CsCl-type RuAl, +1.5% shear, axes [001] and [110] | HSEsol | minimum optical phonon frequency ω_min at the Γ point (imaginary modes negative) 315.3 1/cm
RbPBr6 in C2/m, -1.5% biaxial strain in the (001) plane | DFT-LDA | volume 30 Å^3/atom